Computed values

a single Co adatom at a B step (with a triangular microfacet) of Ag(111) by GGA-PBEsol (remark: the same calculation in r2SCAN+rVV10 missed its lab check on barriers) -> upper-terrace diffusion barrier (hopping) 0.073 eV, diffusion barrier for hopping along the lower step edge 0.345 eV, activation energy for hopping down over the step edge, starting at the upper edge 0.552 eV, step-edge (Ehrlich–Schwoebel) barrier for interlayer hopping, descent saddle minus terrace saddle 0.465 eV, activation energy for step descent via the exchange mechanism, starting at the upper edge 0.086 eV, ESB for descent by exchange (descent transition state relative to terrace transition state) -0.001 eV
isolated Sb adatom at the B-type step (triangular microfacet) on Hf(0001) by RPBE (remark: the same calculation in r2SCAN+rVV10 missed its lab check on barriers) -> upper-terrace diffusion barrier (hopping) 0.122 eV, diffusion barrier for hopping along the lower step edge 0.374 eV, ESB for descent by exchange (descent transition state relative to terrace transition state) 0.117 eV
isolated Zn adatom at the B-type step (triangular microfacet) on Ti(0001) by RPBE (remark: the same calculation in r2SCAN+rVV10 missed its lab check on barriers) -> upper-terrace diffusion barrier (hopping) 0.099 eV, diffusion barrier for hopping along the lower step edge 0.298 eV, activation energy for hopping down over the step edge, starting at the upper edge 0.566 eV, step-edge (Ehrlich–Schwoebel) barrier for interlayer hopping, descent saddle minus terrace saddle 0.412 eV, activation energy for step descent via the exchange mechanism, starting at the upper edge 0.445 eV, ESB for descent by exchange (descent transition state relative to terrace transition state) 0.291 eV
single Ag adatom at a densely packed step edge of Au(100) by GGA-PBEsol (remark: the same calculation in r2SCAN+rVV10 missed its lab check on barriers) -> upper-terrace diffusion barrier (hopping) 0.608 eV, diffusion barrier for hopping along the lower step edge 0.391 eV, activation energy for hopping down over the step edge, starting at the upper edge 0.773 eV, step-edge (Ehrlich–Schwoebel) barrier for interlayer hopping, descent saddle minus terrace saddle 0.159 eV, activation energy for step descent via the exchange mechanism, starting at the upper edge 0.666 eV, ESB for descent by exchange (descent transition state relative to terrace transition state) 0.053 eV
isolated Mo adatom at the B-type step (triangular microfacet) on Pd(111) by GGA-PBEsol (remark: the same calculation in r2SCAN+rVV10 missed its lab check on barriers; the adatom is metastable, as it's lower once it enters or rearranges the surface; the program warned about an electronic state; functionals disagree on its spin) -> upper-terrace diffusion barrier (hopping) 0.055 eV, diffusion barrier for hopping along the lower step edge 0.387 eV, step-edge (Ehrlich–Schwoebel) barrier for interlayer hopping, descent saddle minus terrace saddle 1.124 eV, ESB for descent by exchange (descent transition state relative to terrace transition state) 0.089 eV
single W atom adsorbed at an A-type, square-microfaceted step of Os(0001) by r²SCAN+rVV10 (remark: this method missed its lab check on barriers) -> upper-terrace diffusion barrier (hopping) 0.750 eV, diffusion barrier for hopping along the lower step edge 1.567 eV, activation energy for hopping down over the step edge, starting at the upper edge 1.291 eV, step-edge (Ehrlich–Schwoebel) barrier for interlayer hopping, descent saddle minus terrace saddle 0.531 eV, activation energy for step descent via the exchange mechanism, starting at the upper edge 1.007 eV, ESB for descent by exchange (descent transition state relative to terrace transition state) 0.247 eV
single Sb adatom at a densely packed step edge of Rh(100) by r²SCAN+rVV10 (remark: this method missed its lab check on barriers; the program warned about an electronic state; the slab's magnetism may be an artefact) -> upper-terrace diffusion barrier (hopping) 1.058 eV, diffusion barrier for hopping along the lower step edge 0.632 eV, activation energy for hopping down over the step edge, starting at the upper edge 1.432 eV, step-edge (Ehrlich–Schwoebel) barrier for interlayer hopping, descent saddle minus terrace saddle 0.459 eV, activation energy for step descent via the exchange mechanism, starting at the upper edge 1.430 eV, ESB for descent by exchange (descent transition state relative to terrace transition state) 0.457 eV
single Zr atom adsorbed at an A-type, square-microfaceted step of Ir(111) by r²SCAN+rVV10 (remark: this method missed its lab check on barriers) -> upper-terrace diffusion barrier (hopping) 0.393 eV, diffusion barrier for hopping along the lower step edge 0.595 eV, activation energy for hopping down over the step edge, starting at the upper edge 0.817 eV, step-edge (Ehrlich–Schwoebel) barrier for interlayer hopping, descent saddle minus terrace saddle 0.660 eV, activation energy for step descent via the exchange mechanism, starting at the upper edge 0.786 eV, ESB for descent by exchange (descent transition state relative to terrace transition state) 0.630 eV
single W adatom at a densely packed step edge of Ta(110) by r²SCAN+rVV10 (remark: this method missed its lab check on barriers; the program warned about an electronic state; the slab's magnetism may be an artefact) -> upper-terrace diffusion barrier (hopping) 0.744 eV, activation energy for hopping down over the step edge, starting at the upper edge 2.467 eV, activation energy for step descent via the exchange mechanism, starting at the upper edge 0.238 eV
single Pt atom adsorbed at an A-type, square-microfaceted step of Mg(0001) by GGA-PBEsol (remark: the same calculation in r2SCAN+rVV10 missed its lab check on barriers; the adatom is metastable, as it's lower once it enters or rearranges the surface; it may sink or react before it hops) -> upper-terrace diffusion barrier (hopping) 0.261 eV, diffusion barrier for hopping along the lower step edge 0.868 eV
isolated Ti adatom at the B-type step (triangular microfacet) on Cu(111) by RPBE (remark: the same calculation in r2SCAN+rVV10 missed its lab check on barriers) -> upper-terrace diffusion barrier (hopping) 0.024 eV, diffusion barrier for hopping along the lower step edge 0.210 eV, activation energy for hopping down over the step edge, starting at the upper edge 0.733 eV, step-edge (Ehrlich–Schwoebel) barrier for interlayer hopping, descent saddle minus terrace saddle 0.709 eV, activation energy for step descent via the exchange mechanism, starting at the upper edge 0.081 eV, ESB for descent by exchange (descent transition state relative to terrace transition state) 0.057 eV
single Pd atom adsorbed at an A-type, square-microfaceted step of Ru(0001) by RPBE (remark: the same calculation in r2SCAN+rVV10 missed its lab check on barriers) -> upper-terrace diffusion barrier (hopping) 0.155 eV, diffusion barrier for hopping along the lower step edge 0.477 eV, activation energy for hopping down over the step edge, starting at the upper edge 0.572 eV, step-edge (Ehrlich–Schwoebel) barrier for interlayer hopping, descent saddle minus terrace saddle 0.343 eV, activation energy for step descent via the exchange mechanism, starting at the upper edge 0.992 eV, ESB for descent by exchange (descent transition state relative to terrace transition state) 0.764 eV
single Pd adatom at a densely packed step edge of Nb(110) by RPBE (remark: the same calculation in r2SCAN+rVV10 missed its lab check on barriers; the slab's magnetism may be an artefact) -> upper-terrace diffusion barrier (hopping) 0.411 eV, diffusion barrier for hopping along the lower step edge 0.405 eV, activation energy for hopping down over the step edge, starting at the upper edge 0.878 eV, step-edge (Ehrlich–Schwoebel) barrier for interlayer hopping, descent saddle minus terrace saddle 0.594 eV, activation energy for step descent via the exchange mechanism, starting at the upper edge 0.905 eV, ESB for descent by exchange (descent transition state relative to terrace transition state) 0.620 eV
a single Mo adatom at a B step (with a triangular microfacet) of Re(0001) by r²SCAN+rVV10 (remark: this method missed its lab check on barriers) -> upper-terrace diffusion barrier (hopping) 0.322 eV, diffusion barrier for hopping along the lower step edge 0.302 eV, activation energy for hopping down over the step edge, starting at the upper edge 1.437 eV, step-edge (Ehrlich–Schwoebel) barrier for interlayer hopping, descent saddle minus terrace saddle 1.139 eV, activation energy for step descent via the exchange mechanism, starting at the upper edge 0.946 eV, ESB for descent by exchange (descent transition state relative to terrace transition state) 0.647 eV